CCSD(T)//ωB97X-D3(BJ) gives gaseous CrOCl4 (name: tetrachlorooxochromium) (remark: not checked against measurements; spin-contaminated) an adiabatic ionization potential with rearrangement of the cation of 9.49 eV, a vertical electron affinity (VEA) of 4.09 eV and a vertical detachment energy of the anion of 5.64 eV. rev-vdW-DF2 with HSE06 band edges gives Cu on Zn's site in zinc-blende ZnS (space group F-43m) (with the pure elements as reservoirs) (remark: not checked against measurements) a ΔH$_f$ (E$_F$ = E$_{VBM}$ + E$_g$/2) of 1.31 eV and a lowest-formation-energy charge state at midgap of -1 e. rev-vdW-DF2 gives SiHCl$_3$* on Si-terminated NiSi$_2$(111) precovered by PF$_3$* at 1.7 nm⁻² (A = 1.15 nm²) a net charge of the adsorbed species by Bader analysis of -0.04 e, a Δφ on adsorption of -0.20 eV and a highest adsorbate normal-mode frequency (harmonic approximation) of 2230 cm⁻¹. rev-vdW-DF2 gives an atom of fluorine bound to the aluminum-terminated (110) face of Al$_3$Ta already covered with 2.9 C$_2$H$_5$ units per square nanometer (A = 1.4 nm²) a net charge of the adsorbed species by Bader analysis of -0.99 e, a Δφ on adsorption of 0.05 eV and a highest adsorbate normal-mode frequency (harmonic approximation) of 356 cm⁻¹. a mean-field microkinetic model on optB88-vdW//rev-vdW-DF2 (worse than guessing on published processes) predicts that thermal ALD of CoAl on Al/Co-terminated CoAl(110) from Co(tmeda)Cl2, then Al(C2H5)3 (doses: 10 Pa for 2 s then 100 Pa for 10 s, with 5 s purges, tmeda: tetramethylethylenediamine) (remark: this model missed its lab check; the model has no sink for the precursor's carbon, so any that stays limits growth; no growth of CoAl, with solid C favoured; that may be false, as this functional puts deposition too far uphill; the co-reactant alone keeps depositing its own metal) has a net Al deposition per ALD cycle at 300 °C of 0.16 atoms/nm² and a net Co deposition per ALD cycle at 300 °C of 0.00 atoms/nm². HSE06 on r2SCAN geometries predicts that a primary knock-on sulfur atom in S2 W1 (2H polytype, 3-fold W-coordinated, 150-atom supercell at 0 K, r2SCAN+rVV10 lattice constants, recoil along [-0.18 -0.82 1 0.12], 50° from the nearest bond direction, impact parameter 0.8 Å to the W atom 3.9 Å ahead, single trajectory at a 11.9 eV recoil) (remark: not checked against measurements) has a trajectory maximum of E$_{pot}$ − E$_{pot}$(perfect crystal) of 10.70 eV. r2SCAN+rVV10 gives the band of the umbrella of CH3 bonded to Si (3 modes per cell) at the reacting site before the step O-SiMe3* + Al2Me6 → O-Al2Me5* + SiMe4 (earlier: SiMe3(NMe2) binds at O-H and loses NMe2 as HNMe2) on α-cristobalite SiO2(101) with 4.9 single silanols per nm² (1.6 nm² cell) (remark: not checked against measurements) a per-cell infrared absorption intensity for light polarized normal to the surface of 21 km/mol. r2SCAN+rVV10 gives a gain peak (mostly the Ge-H stretch of GeH bonded to Ge and two Si) in the infrared difference spectrum (after less before, reacting groups only, field normal to the surface, 20 cm-1 line width) of the step O-H* + Hf(NMe2)4 → O-Hf(NMe2)3* + HNMe2 on Si$_{0.5}$Ge$_{0.5}$(100), with OH on each dimer's Si and H on its Ge, on alternate sides of the row (simulation cell of 1.2 nm²) (remark: not checked against measurements; one random arrangement of the alloy; the product may have lower forms) an integrated absorption intensity A gained per cell, as for one IR line of equal height of 31 km/mol. r²SCAN predicts that the Al$_{Ga}$-Si$_{Ga}$ complex in wurtzite GaN (space group P6$_3$mc) (charge +1, Cs symmetry, local vibrational mode: the 5th highest of 9 found about its light atoms, shared by the defect's Al and Si, in a phonon gap) (remark: further local modes may be missing) has a fractional contribution to the kinetic energy of the mode from one nitrogen atom located 1.90 Å from the defect aluminum of 0.03 and an angle between the c axis and the displacement of the defect Al atom of 42 °. r2SCAN on r2SCAN+rVV10 geometries predicts that intact adsorbed AlEt3 on silicon (100) surface in the 2×1 reconstruction with one fluorine atom bonded to each dimer atom (adsorbate coverage of 0.85 per nm²) (remark: at best metastable, as a reacted form is lower) has an adsorbate-induced vacuum level shift relative to the adsorbate-free surface of -0.06 eV. LAK on r2SCAN geometries gives SiC (polytype 4H, P63mc) with 7.6×10²⁰ cm⁻³ of In impurities at 1.56% occupancy of the Si sublattice (ordered neutral h-site dopants, 4 C neighbors, undoped-host lattice (r2SCAN), site sym. 3m, w/o SOC) (remark: not checked against measurements; another form is close in energy, and other methods may prefer it; its carriers are neither clearly free nor bound) an energy shift of the bottom of the conduction band on doping, with the cores of the host atoms lined up of 0.047 eV, a conduction-band-edge spectral weight after doping of 98 %, an In contribution to the conduction band minimum of 0.9 % and an exchange splitting of the conduction band minimum (minority minus majority spin) of 0.002 eV. B3LYP-D4/C-PCM predicts that the second intermediate in the aqueous cleavage of the Si-Si bond of SiH(OH)2-SiH3 (a cluster model of silicon) by HF with H3O⁺ (3 further explicit waters, etchant at 1 mol/L, its parts already together, associative path; at this point: with the bond broken and a new group on the center) has a Si–Si_LG distance (LG: leaving group) of 4.124 angstrom, a Si–F bond distance (new bond) of 1.611 angstrom and an angle between the newly bound group and the leaving group at the reaction center of 151 °. HSE predicts that the Mg$_{Al}$-Ti$_{Al}$ complex in 2H-AlN (most stable configuration of each charge state) (remark: its two charges lie on unlike sites or axes; not checked against measurements) has a CTL (0/-1) referenced to the valence band edge, cell volume changed hydrostatically by -1.5% of 4.142 eV, a CTL (0/-1) referenced to the valence band edge, cell volume changed hydrostatically by +1.5% of 4.045 eV, a CTL (0/-1) referenced to the valence band edge, -2% in-plane biaxial strain on (001) of 4.421 eV, a CTL (0/-1) referenced to the valence band edge, +2% in-plane biaxial strain on (001) of 3.751 eV, a defect level E(0/-1) − E$_v$ in the most stable orientation, uniaxially stressed along [100] to -1% strain of 4.152 eV and a defect level E(0/-1) − E$_v$ in the most stable orientation, uniaxially stressed along [100] to +1% strain of 4.027 eV. RPBE//r2SCAN+rVV10 predicts that the etch step *GaBr2 + HBr(g) → *GaBr2-Br + H (on 1 As), where Br is shared with In (HBr splitting its H-Br bond; once the site has reacted with 2 HBr) on bare In0.5Ga0.5As(110) (1.46 nm² cell) (remark: not checked against measurements; the alloy is an ordered stand-in; the molecule first splits at other atoms) has an activation barrier from an intermediate of 0.91 eV, an E(TS) − E(separated reactants) of 0.31 eV and a ΔE‡_rev (from an intermediate) of 1.15 eV. ωB97M-V/SMD//B3LYP-D4 gives the second transition state in the aqueous cleavage of the Si-N bond of Si(NH2)3-NH2 (a cluster model of silicon nitride) by OH⁻ (no further explicit waters, etchant at 1 mol/L, associative path; at this point: Si-N breaks and H transfer) a Wiberg bond index (WBI) for the Si-N bond to the departing group of 0.23, a partial charge on the central Si from IAO population analysis of 1.73 e and an IAO-derived partial atomic charge on the N being displaced of -1.16 e. r2SCAN on HSE06 geometries predicts that the C$_{Al}$-Ge$_{Al}$ complex in sapphire (Al$_2$O$_3$) (charge -1, spin 1/2, about C3 symmetry, nucleus: O with 4 Al at 1.84 to 1.98 Å, 4.13 Å from the atom with the most spin, mean of 3 alike) (remark: this charge is never the stable one) has a ¹⁷O nuclear quadrupole coupling e²Qq/h of 2.20 MHz and a N↑ − N↓ in the atom's Voronoi cell of 0.004 electrons. GGA-PBEsol gives the A step (close-packed, with a square microfacet) on the Ti-ended (111) surface of TiN (space group Fm-3m) (unreconstructed, one layer high, from the vicinal (223) surface with terraces 12.0 Å wide, lowest-energy edge termination in PBEsol at midway chemical potentials, whose least coordinated atom is N with 3 neighbours, with 1.3 more N atoms per period than the crystal and its terraces would have) a reduction in step energy per period due to relaxation of 961 meV, an additional missing neighbours per period along the step compared with the terraces (within 2.53 Å) of 0.00, a period along the step edge of 2.98 angstrom and a ledge height of 2.43 angstrom. r²SCAN predicts that a Si vacancy near the interface of HfO2/SiO2 on Si0.75Ge0.25(001) strained to Si (7.3 Å into the Si0.75Ge0.25 from interface 4, the lower (001) face of Si0.75Ge0.25 against SiO2, at a site bonded to 1 Ge + 3 Si) (remark: one site in one model; a nearby site is lower; a lower state of another sort isn't counted; includes a wider rearrangement of the stack; the carrier is trapped on other atoms nearby; not converged with the cell's size; the same calculation in HSE06 missed its lab check) has an effective U for charge state 0 of 0.25 eV. rev-vdW-DF2 gives the reaction Mo(N(CH3)2)3(NH3)* → Mo(N(CH3)2)3(NH2)* + H* on Mo/N-terminated β-Mo2N(001) (remark: this method missed its lab check; the barrier may be too low, as DFT didn't follow the whole path) a barrier height from the adsorbed reactant to the transition state of 1.04 eV. binary-encounter-Bethe (BEB) theory on G0W0 levels//ωB97X-D3(BJ) gives gaseous CCl3I (name: trichloroiodomethane) (remark: not checked against measurements) a total ionisation cross section σ$_{ion}$ for 100 eV electrons of 16.2 Å², a total ionisation cross section σ$_{ion}$ for 200 eV electrons of 12.3 Å², a total ionisation cross section σ$_{ion}$ for 500 eV electrons of 6.94 Å² and a total ionisation cross section σ$_{ion}$ for 1000 eV electrons of 4.14 Å². DD-PBE0 on HSE06 geometries predicts that the Al$_{Si}$-Y$_{Zr}$ complex in O4 Si1 Zr1 (space group I4$_1$/amd) (charge -1, spin 1/2, about Cs symmetry, nucleus: Si with 4 O at 1.61 to 1.63 Å, 4.02 Å from the atom with the most spin) has a N↑ − N↓ in the atom's Voronoi cell of 0.000 electrons. RPBE ΔSCF on r2SCAN+rVV10 geometries predicts that a surface Co atom (bonded to 6 Si, and to Cl of the adsorbate; 0.6 Å below the adsorbate-free surface's top heavy atom) beside reacted PCl3 (split into P (on Co and Si), 2 × Cl (on Si) and Cl (on Co and Si)) on bare CoSi2(111), ending in a Si-Co-Si trilayer (coverage 0.91 per nm²) (remark: its lab check passed, but had no case like this; its calibration, in a metal, may not carry over; other products may be lower) has a Co 2p3/2 binding energy (referenced to the Fermi level, calibrated to one measured line) of 778.20 eV. HSE gives the Sn$_{Zn}$-H$_{i}$ complex in wurtzite ZnO (space group P6$_3$mc) (spin magnetic moments of 0 and 1 μB in charge states +3 and +2, respectively, metastable in charge state +3) (remark: one charge is never the lowest (negative U); the pair isn't bound at some charges; from an extrapolated curve; such values missed their lab check) a reorganisation energy λ for q = +2, starting at the q = +3 equilibrium geometry of 0.80 eV. r2SCAN+rVV10 predicts that a C atom (bonded to 3 H and F) of intact adsorbed CH3F on HfO$_2$($\bar{1}$11) (monoclinic, hydroxylated, 2.3 terminal OH nm⁻² + 2.3 bridging OH nm⁻²) (adsorbate coverage of 0.76 per nm²) has a bonded C–H distance of 1.09 angstrom, a bonded C–F distance of 1.43 angstrom and a z coordinate relative to the highest non-hydrogen atom of the slab without adsorbate of 1.3 angstrom. GGA-PBEsol predicts that Si diffusion along the Σ13 symmetric tilt grain boundary of bcc W with boundary plane (431) and tilt axis [$\bar{1}$11] (remark: the same calculation in r2SCAN missed its lab check) has a ΔE$_{sub}$ of Si relative to the most stable Si state there of 0.00 eV, an energy of the Si_W–V_W pair relative to the most stable Si state there of 1.68 eV and an E(Si interstitial or interstitialcy) − E(most stable Si state there) of 0.76 eV. harmonic transition-state theory on rev-vdW-DF2 gives the reaction Zr(N(CH3)2)3(Cp)* → Zr(CH3NCH2)(N(CH3)2)2(Cp)* + H* on Si-terminated ZrSi2(021) (axes c < a < b) (remark: this method missed its lab check on barriers; no saddle was found on the path) a log10 of the rate constant of the forward reaction in s⁻¹ at 200 °C of 5.8, a log10 of the rate constant of the forward reaction in s⁻¹ at 300 °C of 7.2, a log10 of the rate constant of the forward reaction in s⁻¹ at 400 °C of 8.2, a 300 °C reverse rate constant per site at unit coverages, log10(k/s⁻¹) of -0.5 and a log10 of the reactive sticking coefficient at 300 °C of -2.2. rev-vdW-DF2 gives the band of the rock of CH3 bonded to N (the 2nd highest in wavenumber of 3 such; one mode per cell) at the reacting site before the step SiMe3* → SiMe2* + Me* (earlier: SiMe3(NMe2) dissociates at its bond to NMe2) on bare Ir(111) (1.0 nm² cell) (remark: such values missed their lab check in r2SCAN+rVV10) a harmonic vibrational wavenumber ν̃ of 1092 cm⁻¹. rev-vdW-DF2 with HSE06 band edges gives Zr$_{Mg}$ in Mg1 Se2 Zn1 (space group P$\bar{4}$m2) (atomically ordered alloy, each species in equilibrium with its pure elemental phase) (remark: not checked against measurements) a ΔH$_f$ (E$_F$ = E$_{VBM}$ + E$_g$/2) of 1.06 eV and a lowest-formation-energy charge state at midgap of 2 e. r²SCAN gives Pd occupying a Cu site at the coincidence-site-lattice Σ5 (310)[001] symmetric tilt boundary in θ-CuAl$_2$ (Γ = 1/0.91 atoms/nm²) (remark: not checked against measurements) a ΔW$_{sep}$ per solute atom (Rice-Wang), solute at the most stable site of either fracture surface, negative for embrittlement of 0.10 eV, a Δ(2γ_int), solute at its most stable site on either fracture surface of 0.02 J m⁻² and an energy to transfer the solute from a substitutional site in bulk CuAl$_2$ to its most stable site on either fracture surface of 0.04 eV. G0W0@ωB97X-D3(BJ)//ωB97X-D3(BJ) predicts that gaseous Sn(tBu) (name: (tert-butyl)tin) (remark: not checked against measurements) has a binding energy of occupied level 13, counted from the highest, with levels of like energy grouped of 25.1 eV. DD-PBE0 on HSE06 geometries gives the Al$_{C}$-C$_{i}$ complex in C (space group Fd$\bar{3}$m) (charge 0, spin 1/2, about C1 symmetry, nucleus: C with 4 C at 1.49 to 1.55 Å, 2.24 Å from the atom with the most spin) an isotropic ¹³C hyperfine coupling constant of 33.2 MHz, an anisotropic ¹³C HFC A$_{aniso}$ (A∥ = A$_{iso}$ + 2A_aniso) of 3.91 MHz and a N↑ − N↓ in the atom's Voronoi cell of 0.030 electrons. PBEsol on rescaled r2SCAN geometries gives a free-standing [0001] nanowire (d = 1.22 nm) of Al3 Cu2 (space group P$\bar{3}$m1) (longitudinal transport at 300 K, one 40-atom Al$_{24}$Cu$_{16}$ unit per period) (remark: not checked against measurements) a ballistic conductance at E − E$_F$ = -0.2 eV of 6.86 G₀, a ballistic conductance at E − E$_F$ = -0.1 eV of 6.94 G₀, a ballistic conductance at E − E$_F$ = +0.1 eV of 5.26 G₀ and a ballistic conductance at E − E$_F$ = +0.2 eV of 7.26 G₀.